DFT results

Ag5CsTe3 [P42/mnm], Te 3d core-level photoemission, reference: NiTe2, in space group 164
functional: DFT (r2SCAN)
binding energy with respect to the top of the valence band: 572.59 eV
BE shift: -0.03 eV
ΔBE (initial-state contribution): -0.72 eV
final-state contribution to the CLS: 0.69 eV

V2ZnO4 [I41/a], Zn 2p core-level photoemission, reference: zinc, in space group 194
functional: DFT (r2SCAN)
binding energy with respect to the top of the valence band: 1021.50 eV
BE shift: -0.30 eV
ΔBE (initial-state contribution): -2.02 eV
final-state contribution to the CLS: 1.72 eV

2H-WSe2, Se 3d5/2 core-level photoemission
functional: hybrid DFT (HSE06)
binding energy with respect to the top of the valence band: 53.52 eV

chalcopyrite AlAgSe2 [I-42d], Se 3d core-level photoemission, reference: 2H-NbSe2, in space group 194
functional: DFT (r2SCAN)
binding energy with respect to the top of the valence band: 53.65 eV
BE shift: 0.55 eV
ΔBE (initial-state contribution): -0.32 eV
final-state contribution to the CLS: 0.87 eV

wurtzite MgTe [P63mc], Mg 2p3/2 core level
functional: hybrid DFT (HSE06)
binding energy with respect to the top of the valence band: 49.31 eV

Mg9Si5 [P63/m], Si 2p core-level photoemission, reference: silicon, in space group 227
functional: DFT (r2SCAN)
binding energy with respect to the top of the valence band: 98.27 eV
BE shift: -0.52 eV
ΔBE (initial-state contribution): -0.16 eV
final-state contribution to the CLS: -0.35 eV

tetragonal scheelite VBiO4, O 1s core-level photoemission
functional: hybrid DFT (HSE06)
binding energy with respect to the top of the valence band: 526.95 eV

Hf3GeO8 [I-42m], Hf 4f7/2 core-level photoemission
functional: hybrid DFT (HSE06)
binding energy with respect to the top of the valence band: 13.69 eV

Ru2Si3 [Pbcn], Si 2p3/2 core level
functional: hybrid DFT (HSE06)
binding energy with respect to the top of the valence band: 99.40 eV

alpha-AlCaF5, Ca 2p3/2 core-level photoemission
functional: hybrid DFT (HSE06)
binding energy with respect to the top of the valence band: 342.15 eV

Ti3ZrBa4O12 [I4mm], O 1s core-level photoemission
functional: hybrid DFT (HSE06)
binding energy with respect to the top of the valence band: 526.30 eV

Ca4AsNTe [Cmcm], As 3d core level, reference: arsenic, in space group 166
functional: DFT (r2SCAN)
binding energy with respect to the top of the valence band: 39.47 eV
BE shift: -2.23 eV
ΔBE (initial-state contribution): -2.71 eV
final-state contribution to the CLS: 0.48 eV